Computed values

orthorhombic NiSbAs(100) slab in Pmn2₁, thickness t = 9.3 Å
functional: HSE03+SOC
calculated band gap: 0.00 eV

tetragonal MgPd₂Zn(110) slab in P4/mmm, thickness t = 8.3 Å
functional: DFT-r2SCAN
mean distance to the closest neighbouring atom: 2.627 Å
z_max − z_min of the slab's atomic positions: 6.640 Å
shortest interatomic distance d_min: 2.568 Å

triclinic GaAl₂N₂P in P1, Ge replacing Al (site 3 of 4), sublattice concentration 1/8
functional: DFT-r2SCAN
unit cell dimension a: 3.396 Å
lattice constant b: 5.504 Å
unit-cell edge length c: 9.068 Å
average bond length at the dopant site (3 nearest neighbors): 2.114 Å
ΔV_atom/V_atom: 1.744 %

SrRhO6At in P312
functional: DFT-PBEsol
remark: without LO-TO splitting
ω_max(Γ): 634 cm⁻¹

monoclinic HgZn₇Se₈ in Pm, Sb replacing Se (site 3 of 8), sublattice concentration 1/16
functional: DFT (LDA)
remark: doubtful
total spin moment per cell: 0.333 Bohr magnetons
largest atomic spin magnetic moment: 0.138 Bohr magnetons

monoclinic SnGe₄SSe₄ in Cm, neutral vacant Se site (site 4 of 4), pure-element reservoirs, 30-atom supercell
functional: DFT (LDA)
remark: doubtful: it includes the strain energy of another functional's geometry
E_form: 2.49 eV

MoPt7N16 in P-1, far pair
functional: DFT-PBEsol
remark: doubtful: the moment doesn't fit the electron count, so bands are partly filled on this k-mesh
total spin moment per cell: 4.418 Bohr magnetons
largest atomic spin magnetic moment: 1.375 Bohr magnetons

CaZn₂GaSi, film with its surfaces parallel to the (100) planes, ~8 Å thick, indexed on the ordered crystal's axes
functional: DFT-PBEsol
vacuum work function: 4.02 eV

tetragonal Rb₂NiCl₅ in I4mm, Sr replacing Rb, sublattice concentration 1/8
functional: WC
total spin moment per cell: 5 Bohr magnetons
largest atomic spin magnetic moment: 1.082 Bohr magnetons

rhombohedral In₃Se(10-10) slab in R-3m, thickness t = 5.7 Å
functional: DFT-PBEsol
γ_surf: 0.43 J/m^2

tetragonal La₂Rh₄AgSb₃ in P-4m2
functional: DFT-PBEsol
remark: doubtful: the average over energy may be far from the value at the Fermi level itself, and can even change the other way
density of states N(E) averaged over approximately E_F ± 0.4 eV: 0.618 states/eV per atom

hexagonal HfZrCS in P-6m2, neutral interstitial C, 32-atom host supercell
functional: MS-PBEl
density of states N(E) averaged over approximately E_F ± 0.4 eV: 0.248 states/eV per atom

tetragonal CaRhSi in P4/nmm, Ni replacing Si, sublattice concentration 1/8
functional: DFT-HSE06
ΔE_sub: 1.89 eV

Hf₃PtS₈, neutral vacant S site (site 2 of 4) in a sheet, 36-atom host supercell
functional: r²SCAN+D3(BJ)
CBM depth below vacuum: 4.95 eV

orthorhombic Cs₄KRb₃Hg₄Te₄ in P222
functional: revM06
calculated band gap: 3.69 eV

rhombohedral Ba₂LaRuO₆ in R-3, Se replacing O, sublattice concentration 1/18
functional: r²SCAN+rVV10
remark: not the ground state
total spin moment per cell: 9 Bohr magnetons
largest atomic spin magnetic moment: 1.781 Bohr magnetons